Simulation summary

a single Ir adatom at a type-A step edge (square microfacet) of Cu(111) was studied in transition-state theory on PBEsol with r2SCAN+rVV10's prefactor (remark: the same calculation in r2SCAN+rVV10 missed its lab check on barriers; the adatom is metastable, as it's lower once it enters or rearranges the surface; only a scale, as the barrier is under 3 kT), where its rate per path of hopping on the terrace (400 °C) equals 1.6e+11 s⁻¹.
Within LAK on r2SCAN geometries, a Zn atom (bonded to 5 O; 3.86 Å from the defect) at an O vacancy (charge 0; the missing O was bonded to 1 In and 2 Ga; nearest metals Ga at 1.9 Å, In at 2.2 Å, Ga at 3.0 Å, In at 3.0 Å and Zn at 3.5 Å) in non-crystalline InGaZnO<sub>4</sub> (remark: such values missed their lab check; a learned potential made the glass; includes a lasting rearrangement of the glass) is found to have a quadrupole coupling C_Q of ⁶⁷Zn of 21.2 MHz.
A C atom (in C9H21HfO3; bonded to 3 H and C; one of 6 alike) of the adsorbed product of the step O-H* + Hf(OiPr)4 → O-Hf(OiPr)3* + iPrOH on α-cristobalite SiO<sub>2</sub>(101) surface with 4.9 single silanol groups per nm² (coverage = 0.61/nm2) was studied in HSE06 ΔSCF on r2SCAN+rVV10 geometries (remark: not checked against measurements; the product may have lower forms), where its core-level C 1s binding-energy shift (relative to C bonded to 3 H and C in gaseous Hf(OiPr)4) equals 0.06 eV.
A Zn atom (bonded to 4 O; 3.21 Å from the defect) at an O vacancy (charge +2; the missing O was bonded to 1 In, 1 Ga and 2 Zn; nearest metals In at 2.3 Å, Zn at 2.4 Å, Zn at 2.5 Å, Ga at 3.1 Å and Zn at 3.2 Å) in amorphous oxide with a metal composition of In:Ga:Zn = 4:1:1 was studied in HSE06 on r2SCAN geometries (remark: such values missed their lab check; a learned potential made the glass; includes a lasting rearrangement of the glass), where its quadrupole coupling C_Q of ⁶⁷Zn equals -32.6 MHz.